Formula & Space group & Case & Method & Fe–As nearest-neighbour bond length for charge 0 [Å] & Magnitude of the Fe displacement from its lattice site for defect charge 0 [Å] & Fe–As nearest-neighbour bond length for charge -1 [Å] & Magnitude of the Fe displacement from its lattice site for defect charge -1 [Å] \\
\hline
zincblende AlAs & F4̄3m & iron replacing aluminum (Fe_Al) & HSE06 hybrid DFT & 2.45 & 0.02 & 2.46 & 0.03 \\